MgAlCrS4 (magnesium aluminum chromium sulfide) (Pnma) by r2SCAN+rVV10 (remark: the magnetic order is undecided) => magnetic moment 0.43 μB/atom
Ruddlesden–Popper Sr3Ti2O7 by r2SCAN+rVV10 => magnetic moment 0.00 μB/atom
ordered Ba0.25Sr0.75TiO3 (P4/mmm) by r2SCAN => magnetic moment 0.00 μB/atom
Bi8Te3 (bismuth telluride) (R-3m) by r2SCAN+D4 => magnetic moment 0.00 μB/atom
Ba2ZnIn3 intermetallic (Cm) by r2SCAN+rVV10 => magnetic moment 0.00 μB/atom
Ti5H (titanium hydride) (Cmmm) by r2SCAN => magnetic moment 0.00 μB/atom
NaCd2InTe4 (sodium cadmium indium telluride) (I-42m) by r2SCAN+rVV10 => magnetic moment 0.00 μB/atom
Cu3Ga (P63/mmc) by revTPSS => magnetic moment 0.00 μB/atom